Simulation summary

formula, case, theory, remark, result
non-crystalline Al₂O₃ with 7.2 surface OH groups per square nanometer, "reaction O-H* + MoO2(acac)2 → O-MoO2(acac)* + Hacac (MoO2(acac)2 = bis(acetylacetonato)dioxomolybdenum) at a full inhibitor layer of bis(dimethylamino)dimethylsilane (bound by SiMe2(NMe2)2 + H* → SiC4H12N* + C2H7N; 1.8 per nm²), less one molecule per cell,, cell footprint 1.11 nm²", r2SCAN+rVV10, not checked against measurements; one patch of a glass that a learned potential made; the slab has a lower form, "ΔE_r for forming the adsorbed products from the non-interacting reactants -1.69 eV; reaction energy to the fully separated products, referenced to the separated reactants -0.78 eV"
amorphous HfO2 with 6.7 OH per nm², "reaction O-H* + Mo(NtBu)2(NMe2)2 → O-Mo(NtBu)2(NMe2)* + HNMe2 (Mo(NtBu)2(NMe2)2 = bis(tert-butylimido)bis(dimethylamido)molybdenum), 2.39 nm² cell", optB88-vdW//r2SCAN+rVV10, not checked against measurements; one patch of a glass that a learned potential made, "ΔE_r for forming the adsorbed products from the non-interacting reactants -2.38 eV; reaction energy to the fully separated products, referenced to the separated reactants -1.40 eV; energy required to desorb the gaseous product 0.98 eV"
W(110) (clean surface), "reaction MoCl5 → MoCl4* + Cl* at a full inhibitor layer of 1,2-ethanedithiol (bound by ethanedithiol → C2H5S2* + ½ H2; 3.4 per nm²), less one molecule per cell,, cell footprint 1.48 nm²", optB88-vdW//r2SCAN+rVV10, "not checked against measurements; other bonds change too; the inhibitors move aside, over an unknown barrier", ΔE_r for forming the adsorbed products from the non-interacting reactants -5.56 eV
Mo(110) (clean surface), "reaction [C4H9S]* + InCp → C5H5* + [C4H9S]In (InCp = (cyclopentadienyl)indium) at a full inhibitor layer of butanethiol (bound by BuSH → C4H9S* + ½ H2; 5.9 per nm²), less one molecule per cell,, cell footprint 1.54 nm²", r2SCAN+rVV10, not checked against measurements, "reaction energy to the fully separated products, referenced to the separated reactants 2.17 eV"
non-crystalline SiO₂ with 4.1 surface OH groups per square nanometer, "reaction [C2H3O2]* + Mo(MeCp)(CO)2(NO) → [C2H3O2]Mo(MeCp)(CO)(NO)* + CO (Mo(MeCp)(CO)2(NO) = dicarbonyl(methylcyclopentadienyl)(nitrosyl)molybdenum) at a full inhibitor layer of acetic acid (bound by AcOH + OH* → C2H3O2* + H2O; 3.4 per nm²), less one molecule per cell,, cell footprint 1.45 nm²", rev-vdW-DF2//r2SCAN+rVV10, not checked against measurements; one patch of a glass that a learned potential made; the slab has a lower form, ΔE_r for forming the adsorbed products from the non-interacting reactants 0.93 eV
clean (100) surface of TiN, "reaction [C6H6N]* + Co(CO)3(NO) → [C6H6N]Co(CO)2(NO)* + CO at a full inhibitor layer of aniline (bound by aniline → C6H6N* + ½ H2; 4.5 per nm²), cell footprint 1.78 nm²", optB88-vdW//r2SCAN+rVV10, not checked against measurements, "ΔE_r for forming the adsorbed products from the non-interacting reactants 2.06 eV; reaction energy to the fully separated products, referenced to the separated reactants 2.07 eV"
Ru(0001) (clean surface), "reaction NiCp2 → Ni(C5H5)* + C5H5* (NiCp2 = bis(cyclopentadienyl)nickel) at a full inhibitor layer of aniline (bound by aniline → C6H6N* + ½ H2; 1.9 per nm²), less one molecule per cell,, cell footprint 1.57 nm²", optB88-vdW//r2SCAN+rVV10, not checked against measurements, ΔE_r for forming the adsorbed products from the non-interacting reactants -3.98 eV
"amorphous MoO3 with 4.1 OH per nm² (a model of molybdenum's native oxide), carrying the product of O-H* + Ru(tmm)(CO)3 → O-Ru(CO)3(tmm·H)*", "reaction Ru(CO)3(tmm·H)* + H2 → Ru(CO)2(tmm·H)(H2)* + CO, cell footprint 1.46 nm²", rev-vdW-DF2//r2SCAN+rVV10, not checked against measurements; one patch of a glass that a learned potential made, "ΔE_r for forming the adsorbed products from the non-interacting reactants 0.84 eV; reaction energy to the fully separated products, referenced to the separated reactants 1.04 eV; energy required to desorb the gaseous product 0.20 eV"
"Cu(100), with half a layer of Cl in fourfold hollows (c(2×2))", "reaction RuO4 → RuO3* + O*, 1.01 nm² cell", RPBE//r2SCAN+rVV10, not checked against measurements; other bonds change too, "energy change from isolated reactants to adsorbed products, surface annealed 1.53 eV"
amorphous WO₃ with 4.1 OH/nm² (model of the native oxide on W), "reaction O-H* + MoO2Cl2 → O-MoO2Cl* + HCl at a full inhibitor layer of trimethoxy(propyl)silane (bound by Si(nPr)(OMe)3 + H* → SiC5H13O2* + CH4O; 2.0 per nm²), cell footprint 1.46 nm²", r2SCAN+rVV10, "not checked against measurements; a product has no bond to the surface, and might desorb; a surface atom is drawn up, over an unknown barrier; one patch of a glass that a learned potential made", ΔE_r for forming the adsorbed products from the non-interacting reactants 0.26 eV
a-Si₃N₄ surface bearing 4.3 NH₂ groups and 4.3 NH groups per nm², "reaction N-H* + Hf(NMe2)4 → N-Hf(NMe2)3* + HNMe2 (Hf(NMe2)4 = tetrakis(dimethylamido)hafnium) at a full inhibitor layer of 1,2-ethanedithiol (bound by ethanedithiol + NH2* → C2H5S2* + NH3; 3.4 per nm²), cell footprint 1.16 nm²", rev-vdW-DF2//r2SCAN+rVV10, not checked against measurements; its edge-sharing tetrahedra may be unusually reactive; one patch of a glass that a learned potential made; the reference layer relaxed to a lower form; the slab has a lower form, ΔE_r for forming the adsorbed products from the non-interacting reactants 1.24 eV
"bare cubic TaN(100), distorted", "reaction HfCpCl3 → C5H4Cl3Hf* + H* (by C-H scission, with the H going to the surface's N; HfCpCl3 = trichloro(cyclopentadienyl)hafnium), 1.54 nm² cell", rev-vdW-DF2//r2SCAN+rVV10, not checked against measurements; a structure isn't fully relaxed; its electronic state is in doubt; the ideal slab's distortion is peculiar to this cell, "energy change from isolated reactants to adsorbed products, surface annealed -2.55 eV"
hydroxylated rutile-type SnO₂(110) with 4.7 μ1-OH and 4.7 μ2-OH per nm², "reaction C3H9OSi* + H* → C3H10OSi at a full inhibitor layer of (dimethylamino)trimethylsilane (bound by SiMe3(NMe2) + H* → SiC3H9* + C2H7N; 2.3 per nm²), cell footprint 1.29 nm²", ωB97M-V//r2SCAN+rVV10, r2SCAN+rVV10 missed its lab check on layers' densities and losses; sensitive to the slab's thickness, reaction energy before product desorption 0.37 eV; reaction energy to the separated products 2.59 eV; energy required to desorb the gaseous product 2.22 eV
Pt(111) (clean surface), "reaction Ru(dmpd)2 → C14H21Ru* + H* (by C-H scission; Ru(dmpd)2 = bis(2,4-dimethylpentadienyl)ruthenium), cell footprint 1.07 nm²", rev-vdW-DF2//r2SCAN+rVV10, not checked against measurements; its electronic state is in doubt, ΔE_r for forming the adsorbed products from the non-interacting reactants -1.74 eV
"Si(100)-(2×1), with one OH and one H on each dimer, and every OH on the same side of the row", "reaction O-H* + Hf(MeCp)2Me(OMe) → O-Hf(MeCp)2Me* + MeOH (Hf(MeCp)2Me(OMe) = methoxo(methyl)bis(methylcyclopentadienyl)hafnium), 1.18 nm² cell", optB88-vdW//r2SCAN+rVV10, not checked against measurements, "ΔE_r for forming the adsorbed products from the non-interacting reactants -1.42 eV; reaction energy to the fully separated products, referenced to the separated reactants -0.64 eV; energy required to desorb the gaseous product 0.78 eV"